First-principles data

* chromium aluminum fluoride (CrAlF6) (space group Fm-3m, no. 225): SCAN maximum site-projected spin moment 2.814 μB
* Ca2NiAu3Ga4 (space group P-4m2), +2.4% biaxial strain in the (100) plane: r2SCAN+rVV10 N(E) within ~0.2 eV of E_F 0.458 states/eV per atom, half-trace of the in-plane stress tensor (compression negative) 2.782 GPa